Computed values

| Compound | Space group | Method | Bulk modulus [GPa] |
|---|---|---|---|
| Al₂Mg₂Se₃Te₂ | P3̄m1 | rev-vdW-DF2 | 33 |